{"compound": "perovskite BaTiO3 with 1 Pb for Ba in 8 formula units", "system": "stress-free, space group R3m", "method": "DFT (PBEsol)", "remark": "not checked against measurements", "softest optical mode frequency at Γ (40 atoms per cell, LO-TO splitting not included) [cm^-1]": 48, "ω_max(Γ) (optical modes, 40-atom cell, no LO-TO splitting) [cm^-1]": 772}
{"compound": "IrH(PF3)4(ads) → IrH(PF3)3(ads) + PF3(ads) on P-covered Ir(111), initial P coverage 5.0 atoms nm⁻²", "system": "lateral cell area: 1.61 nm²", "method": "r2SCAN+rVV10//rev-vdW-DF2", "remark": "the same calculation in rev-vdW-DF2 missed its lab check on clean surfaces' barriers", "reaction barrier measured from the adsorbed reactant [eV]": 0.81, "transition-state energy relative to the gas-phase reactant [eV]": 0.03}
{"compound": "O interstitial near the SiO2/4H-SiC(11-20) interface", "system": "1.4 Å into the 4H-SiC from interface 1, bonded to 2 Si at charge +2, bonded to 3 Si at charge -2", "method": "DFT (r2SCAN)", "remark": "one site in one model; includes a wider rearrangement of the stack; its rebonding leaves an atom further out short of a bond; the defect moves or rebonds away from this site; the same calculation in HSE06 missed its lab check", "Hubbard U of the defect level, U_eff, with q = +1 as the middle charge state [eV]": 0.98, "Hubbard U of the defect level, U_eff, with q = 0 as the middle charge state [eV]": 2.56}
{"compound": "surface reaction Rh(acac)3(ads) → Rh(acac)2(ads) + acac(ads) on Rh(111) at an initial Al coverage of 11.4 nm⁻²", "system": "1.57 nm² cell, acac: acetylacetonate", "method": "rev-vdW-DF2", "remark": "this method missed its lab check on clean surfaces' barriers; the surface itself rearranges; the layer has a lower arrangement that the search missed; the barrier may be far too high, as the path may not begin at the reactant's lowest pose; the search may have missed a lower arrangement of the layer; the path may rise further; only an estimate, as no saddle converged; further bonds break past the saddle", "reaction barrier measured from the adsorbed reactant [eV]": 3.06}
{"compound": "Cu substituting for Ru at the Σ7 (321)[-111] symmetric tilt grain boundary in CsCl-type RuAl", "system": "3.0 solute atoms per nm²", "method": "PBEsol + Landauer transport", "remark": "the same calculation in r2SCAN missed its lab check on pure metals' clean boundaries; may not be converged", "solute-induced increase in specific grain boundary resistance [fΩ m²]": -0.090, "specific resistance [fΩ m²]": 0.975, "mean electron reflection probability [%]": 57.2, "Landauer G/A [×10¹⁵ S/m²]": 0.5862}
{"compound": "aqueous cleavage of the Si-Ge bond of Si(OH)2-Ge on an edge of a ten-atom cage cut from silicon and capped with H, as on a (100) face, with Si elsewhere (a cluster model of SiGe) by F⁻", "system": "with 3 extra explicit water molecules and 1 M etchant, via an associative route", "method": "ωB97M-V/SMD//B3LYP-D4", "remark": "this method missed its lab check", "G_rel of the product complex (25 °C, reference: infinitely separated reactants) [kJ mol⁻¹]": -49.3}
{"compound": "wurtzite indium nitride", "system": "O interstitial, orientation-averaged, 1E20 defects/cm3, defect charge +1 e, 1 unpaired e⁻, free-carrier scattering not included", "method": "PBEsol (partly with r2SCAN force constants) + T-matrix and Boltzmann transport", "remark": "the same calculation in r2SCAN missed its lab check on dopants that give free carriers; the defect's scattering is probably a little low; leaves out scattering by the defect's spin or reorientation; from a small supercell, whose images affect the defect strongly; the host's gap nearly or wholly closes in this functional; rough, as an atom is too loosely held to be harmonic", "lattice thermal conductivity κL at 200 K [W/(m·K)]": 67.3, "lattice thermal conductivity κL at 400 K [W/(m·K)]": 39.1, "lattice thermal conductivity κL at 600 K [W/(m·K)]": 27.9}
{"compound": "an adlayer of atomic Zr on Al-terminated D023-ZrAl3(110)", "system": "1.47 nm² cell", "method": "r2SCAN+rVV10//rev-vdW-DF2", "remark": "not checked against measurements; lies above a mixture of thinner and denser layers in rev-vdW-DF2; may include the slab's own magnetism", "mean formation energy per adsorbate at 6.8 per nm², against Zr(s) [eV]": 0.14}
{"compound": "an intermediate of the gas-phase ligand exchange Hf(N(CH3)2)3Cp + AlCl3 → Hf(N(CH3)2)2CpCl + Al(N(CH3)2)Cl2", "system": "singlet, with both the old and the new bonds, off the path", "method": "PBE0-D3(BJ)//ωB97X-D3(BJ)", "remark": "not checked against measurements", "enthalpy relative to the separated reactants at 298 K [kJ mol⁻¹]": -189.6}
{"compound": "surface reaction Al(CH3)Cl_ads → Al(CH3)_ads + Cl_ads on single-crystal Ni(111)", "method": "harmonic transition-state theory on RPBE//rev-vdW-DF2", "remark": "the saddle is mainly another motion than the bond's breaking", "log10 of the forward rate coefficient in s⁻¹ at 200 °C": 11.1, "log10 of the forward rate coefficient in s⁻¹ at 300 °C": 11.3, "log10 of the forward rate coefficient in s⁻¹ at 400 °C": 11.4, "log10(k_rev/s⁻¹) at 300 °C, per site at unit coverages": 10.9}
{"compound": "indium gallium oxide (amorphous, 1 In per 2 Ga)", "system": "In atom (bonded to 5 O; 3.97 Å from the defect) at an O vacancy (charge 0; the missing O was bonded to 1 In and 2 Ga; nearest metals Ga at 1.5 Å, In at 1.5 Å, Ga at 2.5 Å, Ga at 3.3 Å and In at 3.4 Å)", "method": "LAK on r2SCAN geometries", "remark": "such values missed their lab check, which had only other elements; a learned potential made the glass", "¹¹⁵In quadrupolar coupling constant C_Q [MHz]": -89}
{"compound": "cubic yttrium oxide", "system": "substitutional N impurity at the O site adjacent to an Y vacancy defect, charge +1, spin 1/2, on the Y site with 6 O at a mean 2.28 Å, about C1 symmetry, nucleus: O with 4 Y at 2.27 to 2.33 Å, 3.84 Å from the atom with the most spin, mean of 2 alike", "method": "hybrid DFT (HSE06)", "¹⁷O principal hyperfine coupling constant (smallest in magnitude) [MHz]": -0.64, "intermediate-magnitude principal value of the ¹⁷O hyperfine tensor [MHz]": -0.68, "principal component of A(¹⁷O) with the largest absolute value [MHz]": -3.85, "core-polarisation term of the isotropic ¹⁷O HFCC [MHz]": 0.73}
{"compound": "α-Ga2O3 (R-3c) with F on 4.17% of the O sites (2.6×10²¹ cm⁻³)", "system": "periodic array of neutral dopants, at the undoped r2SCAN lattice, no spin-orbit coupling", "method": "HSE06 on r2SCAN geometries", "remark": "not checked against measurements", "number of free electrons per dopant atom": 1, "theoretical Eg (undoped host) [eV]": 4.616}
{"compound": "additional C atom in a-W2C", "system": "averaged over supercells, no ZPE correction", "method": "DFT (r2SCAN)", "remark": "not checked against measurements; a learned potential made the glass", "solution energy per atom at the lowest-energy site, referenced to diamond [eV]": -0.16}
{"compound": "anatase TiO2", "space_group": "I41/amd", "system": "Ge on Ti's site, net spin 1 μB at charge +1 and 0 μB at charge 0", "method": "hybrid DFT (HSE06)", "generalized coordinate change ΔQ, charge states +1/0 [amu^½ Å]": 2.39, "max. atomic displacement, +1/0 [Å]": 0.20}
{"compound": "the transition state for diffusion of N into the Si/Ti-terminated Ti5Si3(0001) surface", "system": "2.1 N atoms/nm², between its most stable site on the surface and that up to 2.15 Å deep", "method": "rev-vdW-DF2", "maximum displacement of the host atoms [Å]": 0.73, "host strain energy E_strain [eV]": 0.63}